Calculated properties

formula, system, method, remark, result
"free-standing Hf₀.₅Zr₀.₅O₂ slab (parent phase: polar orthorhombic Pca21, orientation: (011), cation layers: 8)", "polar axis c, Hf and Zr in alternate planes, with 1 × (Cl⁻ added on the positive face and H⁺ added on the negative face) per 37 Å² cell", LDA on r2SCAN+rVV10 geometries, not checked against measurements; the bare film is only metastable, "energy change from the bare film (per pair of charges put on the faces, taking up HCl, negative if favorable) -3.277 eV"
a free-standing (111) film of 5 cation layers cut from rhombohedral (R3) HfO2, "indexed on a 5.1 × 5.1 × 5.1 Å cell, with 2 × (O replaced by 2 F) on each face per 44 Å² cell, faces named by its polarization as cut", one-shot HSE06 on r2SCAN+rVV10 orbitals and geometries, "not checked against measurements; the film left that phase as it relaxed, and what it became depends on the search; rough, as the bare film leaves this phase", "energy change from the bare film (per O replaced by 2 F, taking up HF and giving off H2O, negative if favorable) -2.126 eV"
"t-ZrO₂ (001) slab in vacuum (P42/nmc, 6 cation layers)", "indexed on a 3.6 × 3.6 × 5.2 Å cell, with 1 HCl taken up on each face per 26 Å² cell", one-shot HSE06 on r2SCAN+rVV10 orbitals and geometries, "not checked against measurements; the film left that phase as it relaxed, and what it became depends on the search; the bare film is only metastable", "energy change from the bare film (per HCl taken up, negative if favorable) -1.668 eV"